Computed values

Calculations on In2Ga2P3Sb in Amm2, no. 38 (constrained to the In2Ga2As3Sb lattice) with LDA yield a calculated band-gap energy of 0.00 eV.
Calculations on SnCaHf2O6 in Pmm2 (at 6 GPa) with HSE06@PBE yield a calculated band-gap energy of 3.81 eV.
Calculations on Ta3Nb4N7 in I4/mmm, no. 139 (I4/mmm configuration, 57% heteroatomic pairs) with TPSS yield a calculated band-gap energy of 0.00 eV.
With vdW-DF-cx, we obtain for KLaHfRuO6 in F-43m, no. 216 a calculated band-gap energy of 0.00 eV.
With PBEsol, we obtain for a sheet of HfSn2S4Se2 a calculated band-gap energy of 0.59 eV.
With LDA, we obtain for Mo3Co3Ge2Si in P-6, no. 174 a calculated band-gap energy of 0.00 eV.
Calculations on Ag2Cu2OS in Cmm2, no. 35 (ε_[100] = -3%, uniaxial) with RPBE yield a calculated band-gap energy of 0.56 eV.
With PBE0@PBE, we obtain for Y4AsO4Cl in P2/m, no. 10 (ε_[010] = +0.5%, uniaxial) a calculated band-gap energy of 2.55 eV.